DFT results

Formula, System, Method, Remark, Cu 2p3/2 binding energy shift relative to the substrate peak [eV], Initial-state contribution to the Cu 2p3/2 core-level shift relative to the substrate peak [eV], Core-hole screening contribution to the Cu 2p3/2 BE shift relative to the substrate signal [eV]
clean (111) surface of Cu2O, "surface Cu atom (bonded to O, and to 2 C of the adsorbate; 0.4 Å below the adsorbate-free surface's top heavy atom) beside intact adsorbed Ru(EtCp)2, adsorbed at an areal density of 0.81/nm²", r2SCAN ΔSCF on r2SCAN+rVV10 geometries, "its lab check passed, but had no case like this; another termination may be more stable; the surface is metastable, as it has a lower form; less sure for a transition metal in a compound", 0.51, 0.00, 0.51